DFT results

* ordered SnS1.25Te0.75 [Cm], neutral tellurium antisite on the tin site (site 1 of 3), vs. pure elements, 24 atoms/cell: PET-OMat-S (machine-learned potential) formation enthalpy 0.7 eV
* SnSi2GeO8 [P1], neutral oxygen vacancy (site 6 of 8), vs. pure elements, 24 atoms/cell: DFT (LDA) (remark: doubtful: it includes the strain energy of another functional's geometry) formation enthalpy 4.3 eV
* Sn3Ge3Si4 [Cm], neutral Sn vacancy (next to 4 Ge), 30-atom cell, from the pure elements: DFT-PBE (remark: doubtful) formation enthalpy 1.6 eV
* MoWSe2Te2 [P3m1], neutral molybdenum antisite on the tellurium site (next to 3 Mo), vs. pure elements, 24 atoms/cell: PET-OMat-S (machine-learned potential) (remark: doubtful: it includes the strain energy of another functional's geometry) formation enthalpy 3.9 eV